Simulation summary

1. the reactant complex of the gas-phase reaction MoO2(acac)2 + SiH(NH2)3 → MoH(O)2(acac) + Si(NH2)3(OC(CH3)(CHC(O)(CH3))), singlet; second reactant: a molecular model of a hydride on nitride; surface modeled: silicon nitride; acac: acetylacetonate: PW6B95-D3(BJ)//ωB97X-D3(BJ) (remark: not checked against measurements) ΔH(298 K) relative to separated reactants -30.4 kJ mol⁻¹
2. Si0.5Ge0.5(100) with Si–Ge dimers carrying OH on the Si and H on the Ge, the Si end alternating from side to side along the row, recoil ejection of Si(OH) from the surface, kick along the outward normal to the group Si(OH) as a whole, which has 2 Si-Si and 1 Si-Ge bonds to the surface and whose Si lies 2.18 Å below the highest atom, 1.22 nm² cell at 0 K, one trajectory after a recoil of 8.413 eV: r2SCAN molecular dynamics rise in potential energy 8.79 fs into the simulation 0.97 eV, rise in potential energy 19.29 fs into the simulation 3.00 eV, rise in potential energy 29.79 fs into the simulation 4.58 eV, rise in potential energy 44.79 fs into the simulation 5.38 eV, rise in potential energy 61.29 fs into the simulation 5.59 eV, rise in potential energy 80.79 fs into the simulation 5.91 eV
3. orthorhombic HfO2 (hafnium(IV) oxide) in Pca2_1, substitutional nitrogen on the oxygen site, on the O site with 3 Hf neighbours at a mean 2.10 Å, net spin 1 μB at charge 0 and 0 μB at charge -1, in a metastable form at charge -1: DD-r2SCAN acceptor level (0/-1) above Ev 2.83 eV, acceptor level (0/-1) below Ec 4.04 eV
4. borophosphosilicate glass (Si28B6P4O75, B:P:Si = 3:2:14), reaction P-O + H2S → P-SH + H-O of one molecule with one P-O bond, at one 1.56 Å bond picked as typical, with the attacked P bonded to 4 O, and the leaving O to 1 P and 1 Si at an angle of 134° to the bond, with the molecule beside it, before it reacts: r2SCAN+rVV10 (remark: the glass is a bond-switching model) P–O distance for the scissile bond (attacked to departing atom) 1.55 Å, interatomic distance from the attacked P center to the S of the reacting molecule 3.52 Å, distance between the attacking molecule's sulfur and the transferring hydrogen 1.35 Å, d(O_leaving–H_transferred) 3.29 Å
5. EtSH adsorbed on fluorinated bixbyite In2O3(111), with 10.1 F per nm², coverage 0.56 per nm², intact: r2SCAN+rVV10 (remark: one of several forms of this termination) Q_Bader(adsorbate), net 0.23 e, ΔE_vac on adsorption -0.58 eV
6. the reaction N2H4* → 2 NH2* on Rh(111) precovered with 11.9 F per nm², 1.01 nm² cell: harmonic transition-state theory on optB88-vdW//rev-vdW-DF2 (remark: the same calculation in rev-vdW-DF2 missed its lab check on clean surfaces' barriers) base-10 logarithm of the forward reaction rate constant in s⁻¹ at 200 °C -8.6, base-10 logarithm of the forward reaction rate constant in s⁻¹ at 300 °C -4.7, base-10 logarithm of the forward reaction rate constant in s⁻¹ at 400 °C -2.0
7. pristine Mo(110) slab, band of the C-H stretch of CH3 bonded to N (the lower in wavenumber of 2 such; one mode per cell) at the reacting site after the step SiMe3(NMe2) → SiMe3* + NMe2*, 1.1 nm² cell: rev-vdW-DF2 (remark: the product may have lower forms) average bond length for the stretching mode 1.114 Å
8. wurtzite-structure ZnO with 25% of its cation sites occupied by Ca, (0001) film at +3% biaxial strain, one quasi-random Zn36Ca12O48 cell: r2SCAN+rVV10 (remark: this method missed its lab check) ion-clamped dielectric constant perpendicular to c 4.00, high-frequency dielectric constant parallel to the c axis 3.96
9. a shorted capacitor of polar (Pca21) Hf0.5Zr0.5O2 (001) between O-ended RuO2(100) electrodes, 8 cation planes thick, ordered alloy, rutile RuO2 strained to fit the film, abrupt single-domain model, polarization counted from cubic fluorite, with 1/2 O added for each outermost cation at its top interface: PBEsol with a finer k-mesh on r2SCAN+rVV10 geometries (remark: not checked against measurements) energy asymmetry between the polar states, E(Pup) − E(P_down) -0.72 J/m²
10. a Ge dangling bond (backed by three O) near the interface of GeO2 on Ge(001), 3.7 Å into the amorphous GeO2 from interface 2, total charge 0, reaction: Ge-H + NH3 → Ge-NH2 + H2: r2SCAN+rVV10 + transition-state theory with a kT/h prefactor (remark: one path at one site in one model; the bonds that change differ from those named; more than one step, with one saddle converged; the products have a lower arrangement; not checked against measurements) log10(k_rev/s⁻¹) with zero-point energy correction at 125 °C -0.7, log10(k_rev/s⁻¹) with zero-point energy correction at 400 °C 5.1
11. CH2 on Cp-precovered Ir(111) (1.9 Cp/nm²), 1.61 nm² cell: rev-vdW-DF2 (remark: this method missed its lab check on clean surfaces; an adsorbed state may be short-lived; the layer has a lower arrangement that the search missed; the clean surface's cell may differ in width) ΔΔE_ads vs. clean surface (positive = weaker binding) 0.08 eV
12. outward hopping of O atoms at the TiSi(210) surface with Si/Ti termination, axes b < c < a, the most weakly bound atom of an adsorbed layer of 5.1 O atoms/nm² (5 per cell), with the others left on the surface, from its most stable site up to 2.15 Å deep to that on the surface: BEEF-vdW on rescaled rev-vdW-DF2 geometries (remark: not checked against measurements; the saddle leads to a state with a displaced host atom) ZPE-uncorrected overall barrier 0.50 eV
13. amorphous Hf2Si2O5N2, reaction Si-O + NH3 → Si-NH2 + H-O of one molecule with one Si-O bond, at one 1.59 Å bond picked for a low transition state, with the attacked Si bonded to 3 O and 1 N, and the leaving O to 1 Si and 1 Hf at an angle of 132° to the bond: r2SCAN+rVV10 (remark: barely checked against measurements; a learned potential made the glass; other bonds change too; probably about 0.2 eV too low, to judge by coupled cluster on molecules; the search is unsure in glasses with a metal; the highest of 3 saddles; includes the molecule's move from another atom, where it may react more easily) activation energy relative to the molecule's lowest-energy state next to the bond 1.91 eV
14. 4H-carborundum, magnesium-oxygen pair (Mg_Si–O_i), 4H polytype, charge +1, spin 1/2, on the quasi-cubic site of Si, about C1 symmetry, nucleus: C with 3 Si at 1.82 to 1.83 Å and 1 Mg at 2.02 Å, 3.52 Å from the atom with the most spin: r2SCAN on HSE06 geometries atomic spin population (Voronoi partitioning) 0.125 electrons
15. adsorbate-free Ge(100) with buckled Ge-Ge dimers in a p(2×2) arrangement, F atom (bonded to C; one of 6 alike) of intact adsorbed hexafluoroacetylacetone (enol), coverage 0.78 per nm²: r2SCAN ΔSCF on r2SCAN+rVV10 geometries (remark: not checked against measurements) F 1s binding energy shift with respect to F bonded to C in Hhfac vapor, average of 6 like atoms -2.23 eV, initial-state part of the F 1s shift (relative to F bonded to C in gaseous Hhfac, a mean over 6 such atoms) -0.60 eV, final-state (screening) part of the F 1s shift (relative to F bonded to C in gaseous Hhfac, a mean over 6 such atoms) -1.63 eV
16. cubic C (carbon) in Fd-3m, beryllium-oxygen pair (Be_C–O_C), net spin 1 μB at charge +1 and 0 μB at charge 0: HISS (remark: this method missed its lab check) donor level (+1/0) above Ev 0.59 eV, donor level (+1/0) below Ec 5.43 eV
17. cubic Cu (copper) in Fm-3m, titanium atoms randomly occupying copper lattice sites, 12.0 per 100 lattice sites: r2SCAN on PBEsol geometries density of states at the Fermi level 0.48 states/(eV atom)
18. defect complex of Cu_Ga and H near the interface of amorphous Al2O3 on amorphous InGaZnO4, 1.9 Å into the amorphous InGaZnO4 from interface 1: TASK (remark: one site in one model; one charge is only metastable; the glass itself may hold the carrier; includes a wider rearrangement of the stack; involves a charge at which the stack's own anions bond to each other; not checked against measurements) (+3/0) charge transition level above the a-InGaZnO4 VBM -0.18 eV
19. hexagonal Ti5Si3 (pentatitanium trisilicide) in P6_3/mcm, Mn5Si3-type structure, in shear on (01-10) along [2-1-10], other stresses relaxed: GGA-PBEsol true shear stress at a shear strain of 1.4% 1.24 GPa, true shear stress at a shear strain of 3.5% 3.13 GPa, true shear stress at a shear strain of 7% 6.33 GPa, true shear stress at a shear strain of 10.5% 9.56 GPa, true shear stress at a shear strain of 14% 12.8 GPa, true shear stress at a shear strain of 17.5% 15.7 GPa
20. Si(100)-(2×1)-H with singly H-terminated dimer atoms, reaction Si-H* + Ni(acac)2 → Si-Ni(acac)* + Hacac (ligand exchange on a hydrogen-ended surface), 1.18 nm² cell: rev-vdW-DF2//r2SCAN+rVV10 (remark: not checked against measurements) binding energy before reaction (negative if bound) -0.66 eV, reaction energy ΔE, separated reactants → separated products 0.47 eV, reaction energy from separated reactants to adsorbed products, before desorption -0.09 eV, desorption energy of the gaseous product 0.56 eV
21. amorphous InGaZnO4 with 6.9 OH per nm², band of the O-H stretch of OH bonded to Al and Zn (one mode per cell) at the reacting site after the step O-AlCl2* + H2O → O-AlCl(OH)* + HCl (earlier: AlCl3 monomer binds at O-H and loses Cl as HCl), 1.2 nm² cell: r2SCAN+rVV10 (remark: not checked against measurements; one small patch, and a learned potential made the glass; noisy force constants; the product may have lower forms) IR band intensity per simulation cell (electric field along the surface normal) 0.8 km/mol
22. reaction AlH(EtCp)* → AlH* + (EtCp)* on Al-terminated NiAl(100): r2SCAN+rVV10//rev-vdW-DF2 (remark: the same calculation in rev-vdW-DF2 missed its lab check; an adsorbate's ring lies on the surface, and has nearly left its metal; the barrier may be far too high, as the path may not begin at the reactant's lowest pose; no saddle, as the path falls straight to the products) peak energy of the proposed reaction pathway with respect to the adsorbed reactant 0.60 eV
23. hexagonal La2O3 in P-3m1, N on O's site next to Si on La's site, in its lowest form at each charge: HSE (remark: its two charges lie on unlike sites or axes; not checked against measurements) transition level (0/-2) above Ev 4.79 eV, dε(0/-2)/dP, referenced to the VBM 31 meV/GPa, pressure dependence of the (0/-2) level depth below EC, d(EC − ET)/dP -26 meV/GPa
24. Al2O3/Al0.25Ga0.75N(0001) stack, N atom (bonded to 3 Al at 1.81 to 1.82 Å; 0.0 Å from the defect's centre; 1.3 Å into the Al0.25Ga0.75N from the interface at the N face (000-1) of Al0.25Ga0.75N) at an N dangling bond (backed by three Al) (charge -1; 1.3 Å into the Al0.25Ga0.75N from the interface at the N face (000-1) of Al0.25Ga0.75N) in a stack: HSE06 ΔSCF (remark: atoms' shifts narrowly missed their lab check; one small model of the interface; the glass has partly ordered) ΔBE (N 1s, same atom, with defect minus without) -2.88 eV
25. reaction iPr-dad* → CH3CH(CH3)NCHCHNC(CH3)CH3* + H* on Ni/Si-terminated NiSi(010) (axes b < a < c), iPr-dad: 1,4-diisopropyl-1,4-diazabutadiene: harmonic transition-state theory on rev-vdW-DF2 (remark: this method missed its lab check on barriers) base-10 logarithm of the forward reaction rate constant in s⁻¹ at 200 °C 5.9, base-10 logarithm of the forward reaction rate constant in s⁻¹ at 300 °C 7.1, base-10 logarithm of the forward reaction rate constant in s⁻¹ at 400 °C 7.9, base-10 logarithm of the per-site reverse rate constant in s⁻¹ at 300 °C and unit coverages 4.9, log10 of the reaction probability per incident gas molecule at 300 °C 0.0
26. amorphous In-Zn oxide (In:Zn = 1:3), O atom (bonded to 2 In and 1 Zn; 3.10 Å from the defect) at an O vacancy (charge 0; the missing O was bonded to 1 In and 3 Zn; nearest metals Zn at 1.6 Å, Zn at 1.8 Å, Zn at 1.8 Å, In at 2.6 Å and Zn at 3.1 Å): r²SCAN (remark: such values missed their lab check; a learned potential made the glass) C_Q(¹⁷O) 6.17 MHz, quadrupolar asymmetry 0.81
27. Ta4N3 in I4/mmm, interstitial H, under 1 bar of H2, if no compound forms: RPBE on rescaled r2SCAN geometries (remark: not checked against measurements) log10 of the hydrogen solubility (atoms per host atom) at 100 °C -4.2, log10 of the hydrogen solubility (atoms per host atom) at 400 °C -4.1, log10 of the hydrogen solubility (atoms per host atom) at 800 °C -3.9
28. amorphous SiO2 with 4.1 OH per nm², etch step (*O)3Si(OH) + HF(g) + NH3(g) → (*O)2SiF(OH) + *OH + NH3(g) (HF breaking the Si-O back bond, with NH3 as the proton's relay), at a site where one Si atom starts bonded to O at 1.59, O at 1.61, O at 1.64, O at 1.65 Å, 1.45 nm² cell: r2SCAN+rVV10 (remark: not checked against measurements; one patch of a glass that a learned potential made; one site of one small amorphous model; the surface is metastable, as it has a lower form) overall reaction energy, separated reactants to separated products -1.33 eV, energy of reaction at the most favorable site found, from isolated reactants to desorbed products -1.44 eV, reaction energy from the separated reactants to the adsorbed products, before desorption -2.22 eV, product desorption energy 0.88 eV
29. hexagonal TaSi2 (tantalum disilicide) in P6_222, substitutional cadmium on the tantalum site: RPBE on r2SCAN geometries (remark: not checked against measurements) dissolution energy of Cd with elemental bulk Cd and Ta as reference states 4.42 eV
30. rock-salt magnesium monoxide, substitutional osmium on the magnesium site, net spin 1 μB at charge +1 and 0 μB at charge 0: HSE (remark: the carrier changes its orbital on the way; such barriers missed their lab check, and real ones can be far lower) classical barrier to electron trapping by the defect in charge state +1, from configuration-coordinate curves 0.69 eV, Marcus barrier for electron capture in charge state +1 0.69 eV, hole capture barrier from Marcus theory (initial charge state 0) 1.17 eV
31. rutile germanium(IV) oxide, substitutional zinc on the germanium site, charge 0, spin 1, about Cs symmetry, nucleus: O with 3 Ge at 1.89 to 1.90 Å, 2.63 Å from the atom with the most spin, mean of 2 alike: r2SCAN on HSE06 geometries (remark: in a test radical the isotropic part was over 25% off the all-electron value) ¹⁷O isotropic hyperfine coupling constant -1.18 MHz, electron–nuclear dipolar coupling constant T for ¹⁷O (A∥ = A_iso + 2T) -3.48 MHz
32. the second transition state in the aqueous cleavage of the Si-O bond of SiF3-OSi(OH)3 (a cluster model of SiO2) by water, 6 further explicit waters, in pure water, associative path; at this point: H transfer: B3LYP-D4/C-PCM silicon–oxygen separation along the bond to the leaving group 1.639 Å, absolute value of the imaginary frequency 464 cm⁻¹